DFT results

Crystal	Symmetry	Theory	Remark	Highest Γ-point phonon frequency [cm-1]
RbLiMgTe2	I-4m2	PET-OMAD-S (machine-learned potential)	without LO-TO splitting	317
Ba₂LiMgAu₄Zn₄	C2/m	PBEsol	without LO-TO splitting	293